We ran CAM-B3LYP on Rb2ZrBr6 [I4/m] and found that its computed largest gap near EF is 6.867 eV and its computed electronic gap between occupied and empty levels is 6.867 eV.
When K2TlInO4 [P2/m] is calculated with HSE06, the computed largest gap near EF is 2.552 eV and the computed electronic gap between occupied and empty levels is 2.552 eV.
When a neutral Te vacancy defect (Vac_Te) (next to 2 Cd and 2 Hg) in CdHg4Se3Te2 [Cm] (cell size N_atoms = 30) is calculated with r2SCAN+D3(BJ), the computed largest gap near EF is 0.455 eV and the computed electronic gap between occupied and empty levels is 0.455 eV.
We ran HSE06 on a neutral Te-on-S antisite (Te_S) (site 2 of 2) in ordered ZnS0.75Te0.25 [P-4m2] (cell size N_atoms = 32) and found that its computed largest gap near EF is 2.172 eV and its computed electronic gap between occupied and empty levels is 2.172 eV.
We ran r²SCAN on a Mo dopant on a vanadium site (Mo_V) in NaAgV2O4F4 [P2/c] (site fraction 1/8) (remark: doubtful) and found that its computed largest gap near EF is 1.288 eV.
We ran HSE06 on a P dopant on a S site (P_S) in Pb4SSe2Te [P4/mmm] (site fraction 1/4) and found that its computed largest gap near EF is 0.368 eV and its computed electronic gap between occupied and empty levels is 0.000 eV.
When In3GaN4 [Cm] is calculated with HSE06, the computed largest gap near EF is 1.061 eV and the computed electronic gap between occupied and empty levels is 1.061 eV.
We ran DD-PBE0 on InGaPAs [P2221] and found that its computed largest gap near EF is 0.847 eV and its computed electronic gap between occupied and empty levels is 0.847 eV.
When SrGa2S4 [Cccm] is calculated with HSE06, the computed largest gap near EF is 3.866 eV and the computed electronic gap between occupied and empty levels is 3.866 eV. In the lab, SrGa2S4 (orthorhombic, Fddd) shows a band gap of 4.4 eV.
We ran HSE06 on an In dopant on a Hf site (In_Hf) in a sheet of HfSHBr (site fraction 1/9) and found that its computed largest gap near EF is 3.002 eV and its computed electronic gap between occupied and empty levels is 0.000 eV.
When a P dopant on an O site (P_O) (site 1 of 2) in La2PbTiO6 [R3] (site fraction 1/24) is calculated with WC, the computed largest gap near EF is 1.032 eV and the computed electronic gap between occupied and empty levels is 0.451 eV.
When Pd2AgS3 [P-3m1] is calculated with HISS, the computed largest gap near EF is 0.994 eV and the computed electronic gap between occupied and empty levels is 0.994 eV.